DFT results

Formula	Space group	System	Theory	Near-Fermi-level density of states (DOS, window half-width ≈ 0.4 eV) [states/eV per atom]
Se8 Sn1 Ti2 Zr1	P2, No. 3	-	MS1	0.177
diplatinum silicide (Pt2Si)	P31m, No. 157	Pb-on-Pt substitution (11-fold site), 1 in 18	mBEEF	0.204
Au1 Mg1 P1	P3m1, No. 156	neutral Mg-on-Au antisite defect (3-fold site), 24-atom cell	DFT (LDA)	0.185
Se8 Ta3 W1	-	neutral vacancy on the Se sublattice (site 3 of 4) in a sheet, 36-atom cell	DFT (r2SCAN)	0.402